First-principles data

r2SCAN gives ZnIn2SnO6 (Ibca) an area-averaged γ of the equilibrium crystal shape (ECS) of 1.01 J m⁻², a fraction of the Wulff shape covered by the predominant {hkl} family of 100 %, a Wulff shape flatness of 1, an elongation of the equilibrium crystal shape of 1, an equilibrium morphology sphericity of 0.846 and a formation energy of a 5 nm nanoparticle of -1.672 eV/atom.
PBEsol predicts that Sc7Ga2Te2 (Imm2) has an area-averaged γ of the equilibrium crystal shape (ECS) of 1.11 J m⁻², a fraction of the Wulff shape covered by the predominant {hkl} family of 30 %, a Wulff shape flatness of 1.014, an elongation of the equilibrium crystal shape of 1.3, an equilibrium morphology sphericity of 0.95 and a formation energy of a 5 nm nanoparticle of -0.555 eV/atom.
r2SCAN predicts that Zr2ZnN (P6_3/mmc) (remark: with most of the surface rearranged) has an area-averaged γ of the equilibrium crystal shape (ECS) of 1.605 J m⁻², a fraction of the Wulff shape covered by the predominant {hkl} family of 33 %, a Wulff shape flatness of 1, an elongation of the equilibrium crystal shape of 1.25, an equilibrium morphology sphericity of 0.94 and a formation energy of a 5 nm nanoparticle of -0.855 eV/atom.
r2SCAN predicts that Lu2ZrO5 (C2/c) has an area-averaged γ of the equilibrium crystal shape (ECS) of 1.345 J m⁻², a fraction of the Wulff shape covered by the predominant {hkl} family of 36 %, a Wulff shape flatness of 1.15, an elongation of the equilibrium crystal shape of 1, an equilibrium morphology sphericity of 0.92 and a formation energy of a 5 nm nanoparticle of -3.614 eV/atom.
r2SCAN predicts that orthorhombic CaZrO3 has an area-averaged γ of the equilibrium crystal shape (ECS) of 1.36 J m⁻², a fraction of the Wulff shape covered by the predominant {hkl} family of 43 %, a Wulff shape flatness of 1.01, an elongation of the equilibrium crystal shape of 1.04, an equilibrium morphology sphericity of 0.94 and a formation energy of a 5 nm nanoparticle of -3.455 eV/atom.
r2SCAN predicts that Nb3Mo7 (P4/mmm) has an area-averaged γ of the equilibrium crystal shape (ECS) of 3.00 J m⁻², a Wulff shape flatness of 1, an elongation of the equilibrium crystal shape of 1.02, an equilibrium morphology sphericity of 0.95 and a formation energy of a 5 nm nanoparticle of 0.277 eV/atom.
r2SCAN predicts that Co4Ga3Ge (Im-3m) has an area-averaged γ of the equilibrium crystal shape (ECS) of 1.35 J m⁻², a Wulff shape flatness of 1, an elongation of the equilibrium crystal shape of 1 and a formation energy of a 5 nm nanoparticle of 0.008 eV/atom.
r2SCAN predicts that Ca3Pd2Zn2P4 (P-3m1) has an area-averaged γ of the equilibrium crystal shape (ECS) of 0.76 J m⁻², a fraction of the Wulff shape covered by the predominant {hkl} family of 35 %, a Wulff shape flatness of 1.364, an elongation of the equilibrium crystal shape of 1, an equilibrium morphology sphericity of 0.89 and a formation energy of a 5 nm nanoparticle of -0.867 eV/atom.
r2SCAN+rVV10 gives Sr2Ga7Ge (P4mm) an area-averaged γ of the equilibrium crystal shape (ECS) of 0.85 J m⁻², a Wulff shape flatness of 1, an elongation of the equilibrium crystal shape of 1.11, an equilibrium morphology sphericity of 0.95 and a formation energy of a 5 nm nanoparticle of -0.319 eV/atom.
r2SCAN predicts that Ti8N5 (C2/m) has an area-averaged γ of the equilibrium crystal shape (ECS) of 1.87 J m⁻², a fraction of the Wulff shape covered by the predominant {hkl} family of 63 %, a Wulff shape flatness of 1.022, an elongation of the equilibrium crystal shape of 1.03, an equilibrium morphology sphericity of 0.83 and a formation energy of a 5 nm nanoparticle of -1.415 eV/atom.
r2SCAN predicts that Zr2GeTe (P63/mmc) has an area-averaged γ of the equilibrium crystal shape (ECS) of 1.204 J m⁻², a fraction of the Wulff shape covered by the predominant {hkl} family of 38 %, a Wulff shape flatness of 1, an elongation of the equilibrium crystal shape of 1.06, an equilibrium morphology sphericity of 0.94 and a formation energy of a 5 nm nanoparticle of -0.796 eV/atom.
PBEsol predicts that Y4Ga2N (I4/mmm) (remark: with most of the surface rearranged) has an area-averaged γ of the equilibrium crystal shape (ECS) of 1.08 J m⁻², a fraction of the Wulff shape covered by the predominant {hkl} family of 39 %, a Wulff shape flatness of 1.425, an elongation of the equilibrium crystal shape of 1, an equilibrium morphology sphericity of 0.92 and a formation energy of a 5 nm nanoparticle of -0.680 eV/atom.
r2SCAN+rVV10 gives NaZr3Te6 (P-31m) an area-averaged γ of the equilibrium crystal shape (ECS) of 0.389 J m⁻², a fraction of the Wulff shape covered by the predominant {hkl} family of 35 %, a Wulff shape flatness of 1.93, an elongation of the equilibrium crystal shape of 1, an equilibrium morphology sphericity of 0.85 and a formation energy of a 5 nm nanoparticle of -0.980 eV/atom.
r2SCAN predicts that Ti4BN2 (Cmcm) has an area-averaged γ of the equilibrium crystal shape (ECS) of 1.941 J m⁻², a Wulff shape flatness of 1.02, an elongation of the equilibrium crystal shape of 1.01 and a formation energy of a 5 nm nanoparticle of -1.217 eV/atom.
r2SCAN gives YSc3O6 (Ia-3) an area-averaged γ of the equilibrium crystal shape (ECS) of 1.072 J m⁻², a fraction of the Wulff shape covered by the predominant {hkl} family of 100 %, a Wulff shape flatness of 1, an elongation of the equilibrium crystal shape of 1, an equilibrium morphology sphericity of 0.85 and a formation energy of a 5 nm nanoparticle of -3.710 eV/atom.
PBEsol gives pyrite-type ZnSe2 (remark: with most of the surface rearranged) an area-averaged γ of the equilibrium crystal shape (ECS) of 0.294 J m⁻², a fraction of the Wulff shape covered by the predominant {hkl} family of 55 %, a Wulff shape flatness of 1, an elongation of the equilibrium crystal shape of 1, an equilibrium morphology sphericity of 0.91 and a formation energy of a 5 nm nanoparticle of -0.291 eV/atom.
vdW-DF3-opt2 predicts that CaSn2P2 (R-3m) has an area-averaged γ of the equilibrium crystal shape (ECS) of 0.42 J m⁻², a fraction of the Wulff shape covered by the predominant {hkl} family of 43 %, a Wulff shape flatness of 1.85, an elongation of the equilibrium crystal shape of 1, an equilibrium morphology sphericity of 0.82 and a formation energy of a 5 nm nanoparticle of -0.485 eV/atom.
r2SCAN predicts that Ca2CuO2Cl2 (I4/mmm) (face: (0 0 1)) has an area-averaged γ of the equilibrium crystal shape (ECS) of 0.25 J m⁻², a fraction of the Wulff shape covered by the predominant {hkl} family of 78 %, a Wulff shape flatness of 7.24, an elongation of the equilibrium crystal shape of 1, an equilibrium morphology sphericity of 0.53 and a formation energy of a 5 nm nanoparticle of -2.281 eV/atom.
r2SCAN gives Sc3In2Te6 (C2/m) an area-averaged γ of the equilibrium crystal shape (ECS) of 0.22 J m⁻², a fraction of the Wulff shape covered by the predominant {hkl} family of 52 %, a Wulff shape flatness of 2.601, an elongation of the equilibrium crystal shape of 1.05, an equilibrium morphology sphericity of 0.75 and a formation energy of a 5 nm nanoparticle of -1.002 eV/atom.
r2SCAN gives Hf3Te4 (P6_3/m) (face: (0 0 1)) an area-averaged γ of the equilibrium crystal shape (ECS) of 0.62 J m⁻², a Wulff shape flatness of 1, an elongation of the equilibrium crystal shape of 1.19, an equilibrium morphology sphericity of 0.96, a formation energy of a 5 nm nanoparticle of -0.734 eV/atom and an A({001})/A_total from the Wulff construction of 0.0 %.
PBEsol predicts that BiCd2O2(AsO4) (Cmc2_1) has an area-averaged γ of the equilibrium crystal shape (ECS) of 0.53 J m⁻².
r2SCAN predicts that LiYNi2Ge2 (Pmc2_1) has an area-averaged γ of the equilibrium crystal shape (ECS) of 1.255 J m⁻², a fraction of the Wulff shape covered by the predominant {hkl} family of 29 %, a Wulff shape flatness of 1.25, an elongation of the equilibrium crystal shape of 1.07, an equilibrium morphology sphericity of 0.94 and a formation energy of a 5 nm nanoparticle of -0.443 eV/atom.
r2SCAN predicts that Zr2TiN (C222_1) has an area-averaged γ of the equilibrium crystal shape (ECS) of 2.03 J m⁻², a fraction of the Wulff shape covered by the predominant {hkl} family of 36.8 %, a Wulff shape flatness of 1.03, an elongation of the equilibrium crystal shape of 1.09, an equilibrium morphology sphericity of 0.96 and a formation energy of a 5 nm nanoparticle of -0.748 eV/atom.
r2SCAN predicts that Hf4ZnN2 (P6_3/mmc) (remark: with most of the surface rearranged) has an area-averaged γ of the equilibrium crystal shape (ECS) of 1.943 J m⁻², a fraction of the Wulff shape covered by the predominant {hkl} family of 28 %, a Wulff shape flatness of 1, an elongation of the equilibrium crystal shape of 1.08, an equilibrium morphology sphericity of 0.94 and a formation energy of a 5 nm nanoparticle of -0.939 eV/atom.
r2SCAN gives CuRuO4 (P21/c) an area-averaged γ of the equilibrium crystal shape (ECS) of 0.897 J m⁻², a fraction of the Wulff shape covered by the predominant {hkl} family of 26 %, a Wulff shape flatness of 1.03, an elongation of the equilibrium crystal shape of 1.35, an equilibrium morphology sphericity of 0.92 and a formation energy of a 5 nm nanoparticle of -0.773 eV/atom.
r2SCAN predicts that yavapaiite-type BaZr(PO4)2 has an area-averaged γ of the equilibrium crystal shape (ECS) of 0.72 J m⁻², a fraction of the Wulff shape covered by the predominant {hkl} family of 52 %, a Wulff shape flatness of 1.44, an elongation of the equilibrium crystal shape of 1.01, an equilibrium morphology sphericity of 0.86 and a formation energy of a 5 nm nanoparticle of -2.991 eV/atom.
r2SCAN+rVV10 predicts that La2PI2 (P-3m1) has an area-averaged γ of the equilibrium crystal shape (ECS) of 0.25 J m⁻², a fraction of the Wulff shape covered by the predominant {hkl} family of 69 %, a Wulff shape flatness of 5.02, an elongation of the equilibrium crystal shape of 1, an equilibrium morphology sphericity of 0.62 and a formation energy of a 5 nm nanoparticle of -1.722 eV/atom.
r2SCAN predicts that Sr2Pt3O8 (C2/m) has an area-averaged γ of the equilibrium crystal shape (ECS) of 1.13 J m⁻², a fraction of the Wulff shape covered by the predominant {hkl} family of 25 %, a Wulff shape flatness of 1.39, an elongation of the equilibrium crystal shape of 1.12, an equilibrium morphology sphericity of 0.91 and a formation energy of a 5 nm nanoparticle of -1.363 eV/atom.
r2SCAN predicts that ScTaN2 (P4/mmm) has an area-averaged γ of the equilibrium crystal shape (ECS) of 1.466 J m⁻², a fraction of the Wulff shape covered by the predominant {hkl} family of 69 %, a Wulff shape flatness of 1, an elongation of the equilibrium crystal shape of 1.13 and a formation energy of a 5 nm nanoparticle of -1.526 eV/atom.
r2SCAN predicts that Sn5SbTe4 (I4/mmm) has an area-averaged γ of the equilibrium crystal shape (ECS) of 0.22 J m⁻², a fraction of the Wulff shape covered by the predominant {hkl} family of 39 %, a Wulff shape flatness of 1.22, an elongation of the equilibrium crystal shape of 1, an equilibrium morphology sphericity of 0.91 and a formation energy of a 5 nm nanoparticle of -0.132 eV/atom.
r2SCAN gives rock-salt HfN (Fm-3m) an area-averaged γ of the equilibrium crystal shape (ECS) of 1.776 J m⁻², a fraction of the Wulff shape covered by the predominant {hkl} family of 67 %, a Wulff shape flatness of 1, an elongation of the equilibrium crystal shape of 1 and a formation energy of a 5 nm nanoparticle of -1.703 eV/atom.
r2SCAN gives Zn3WN4 (Pmn21) an area-averaged γ of the equilibrium crystal shape (ECS) of 1.17 J m⁻² and a formation energy of a 5 nm nanoparticle of -0.295 eV/atom.